DFT results

HISS+SOC run on Nb₂Y₂C₃ (C2/m), (110)-oriented surface, d_slab = 9.7 Å finished: calculated VBM–CBM gap = 0.00 eV